Task: estimate the r2SCAN+D3(BJ) result for Cl substituting for S in ZrS in P4/nmm (1 in 16).
Answer: average DOS within approximately ±0.4 eV of the Fermi level 0.550 states/eV per atom

Task: estimate the N12-SX result for the (110) surface plane of SrSiAs2 in I-42d (10.1 Å thick film).
Answer: CBM depth below vacuum 2.56 eV

Task: estimate the EAM (force field) result for MoPd2Au2 intermetallic in P-3m1.
Answer: elastic modulus C44 27.97 GPa, Poisson's ratio (Hill) 0.403, polycrystalline P-wave velocity 3.680 km/s, polycrystalline transverse sound velocity 1.481 km/s and Debye temperature (elastic) 197.2 K

Q: What does DFT-r2SCAN give for a 2D sheet of TeAsCl?
A: The theoretical max. energy gap near EF is 2.038 eV and the theoretical HOMO-LUMO gap is 2.038 eV.

Q: What does DFT (LDA) give for the (100) surface plane of indium aluminum phosphide (In4AlP5) in I-4m2 (6.1 Å thick film)?
A: The surface energy σ is 0.92 J m-2.

Task: estimate the DFT-PBEsol result for neutral Ga_Pt in ScPtGa intermetallic in P-6m2 (36-atom supercell, referenced to the pure elements).
Answer: defect formation energy 0.83 eV

Task: estimate the DFT (LDA) result for Te_Sb (site 6 of 8) in indium gallium aluminum antimonide (In2Ga3Al3Sb8) in P1 (1/16 substitution).
Answer: theoretical HOMO-LUMO gap 0.000 eV

Q: What does vdW-DF2 give for the (001) surface plane of yttrium ruthenium phosphide (YRu4P2) in P4_2/mnm (7.5 Å thick film) (remark: doubtful: it includes the strain energy of another functional's geometry)?
A: The surface energy σ is 1.67 J m-2.